Simulation summary

crystal & symmetry & method & hole mass parallel to the c-axis [mₑ] & hole effective mass along [010] [mₑ] & m$_h$* (∥ a) [mₑ] \\
\hline
cesium rubidium silver phosphide (CsRbAgP) & Ama2, orthorhombic & r2SCAN+rVV10 & 1.6 & 3.1 & 3.4 \\